Simulation summary

Formula  System  Theory  Remark  Quadrupole coupling constant C_Q of ¹¹⁵In [MHz]
underdense amorphous InGaZnO4 of density 4.75 g/cm³  In atom (bonded to 4 O; 3.98 Å from the defect) at interstitial H (charge +1; as a hydroxyl; nearest metals Zn at 2.4 Å, Ga at 2.5 Å, Zn at 2.7 Å, Zn at 3.3 Å and Zn at 3.3 Å)  LAK on r²SCAN geometries  such values missed their lab check, which had only other elements; a learned potential made the glass; includes a lasting rearrangement of the glass  -90